DFT results

## orthorhombic Ni2W (space group Cmcm), +2% biaxial strain in the (001) plane
MS-PBEl results
density of states within about 0.2 eV of the Fermi level: 0.735 states/eV per atom

## tetragonal AgCo4 (space group I4/m), on the lattice of IrCo4
LDA results
density of states within about 0.2 eV of the Fermi level: 0.912 states/eV per atom
spin polarisation near the Fermi level: -66.63 %
largest spin moment on one atom: 1.625 μB

## tetragonal Ag8Ta (space group I4/mmm), at 6 GPa
rMS-RPBEl results
density of states within about 0.2 eV of the Fermi level: 0.384 states/eV per atom

## hexagonal GeRu2 (space group P6_3/mmc)
rMS-RPBEl results
density of states within about 0.2 eV of the Fermi level: 1.163 states/eV per atom
spin polarisation near the Fermi level: -46.69 %
largest spin moment on one atom: 0.845 μB

## monoclinic CuNbS3 (space group P2_1/m)
rev-vdW-DF2 results
density of states within about 0.2 eV of the Fermi level: 0.191 states/eV per atom

## orthorhombic GePd3Sr (space group Imma)
HSE06 results
density of states within about 0.2 eV of the Fermi level: 0.348 states/eV per atom

## orthorhombic Li3Nb2Pt (space group Pmm2)
HSE06 results
density of states within about 0.2 eV of the Fermi level: 0.386 states/eV per atom

## tetragonal Ge2NbTi2 (space group P4/mbm)
PBEsol results
density of states within about 0.2 eV of the Fermi level: 0.494 states/eV per atom
shear modulus (Hill average): 96.19 GPa
Young's modulus (Hill average): 240.3 GPa
elastic constant C11: 298.7 GPa
elastic constant C12: 118.7 GPa
elastic constant C13: 98.91 GPa

## trigonal CNNbW (space group P3m1)
r2SCAN results
density of states within about 0.2 eV of the Fermi level: 0.432 states/eV per atom

## rhombohedral AgAu2In2Pt (space group R3m), at 4.5 GPa
HSE06 results
density of states within about 0.2 eV of the Fermi level: 0.306 states/eV per atom

## cubic AuCo7 (space group Fm-3m)
BEEF-vdW results
density of states within about 0.2 eV of the Fermi level: 1.293 states/eV per atom
spin polarisation near the Fermi level: -80.85 %
largest spin moment on one atom: 1.752 μB

## orthorhombic Ag7Al (space group Fmmm), +4.5% shear strain between [010] and [100]
LDA results
density of states within about 0.2 eV of the Fermi level: 0.288 states/eV per atom

## rhombohedral AsIn5Sb4 (space group R-3m), at 4 GPa
TM results
density of states within about 0.2 eV of the Fermi level: 0.587 states/eV per atom

## PdNi3Au3In3 (space group P3m1)
SOGGA11 results
density of states within about 0.2 eV of the Fermi level: 0.571 states/eV per atom

## trigonal GeSeZn (space group P3m1)
HSE06 results
density of states within about 0.2 eV of the Fermi level: 0.258 states/eV per atom
mean Fermi velocity: 9.551 10⁵ m/s

## monoclinic S6TaW2 (space group Cm), +1.6% uniaxial strain along [010]
TPSS results
density of states within about 0.2 eV of the Fermi level: 0.294 states/eV per atom